Simulation summary

GLLB-SC run on Rb₂Sc₂F₄Br₃Cl (space group I4mm, tetragonal), -4.5% biaxial strain in the (001) plane finished: calculated smallest direct gap = 6.356 eV
PBEsol+D3 run on RbLiZnO₂ (space group P3m1, trigonal), on the lattice of KLiZnO2 finished: calculated smallest direct gap = 2.155 eV
HISS run on Ga4C3 (space group R-3m), -0.8% biaxial strain in the (0001) plane finished: calculated smallest direct gap = 2.947 eV, energy relative to the unstrained cell = 2.271 meV/atom, mean in-plane stress, positive in tension = -3.831 GPa
LDA run on ZnSnP₂ (space group P-4m2, tetragonal), at 2 GPa finished: calculated smallest direct gap = 0.667 eV [lab value: ZnSnP2 (I-42d) at ambient pressure: band gap 1.66 eV (298 K, direct)]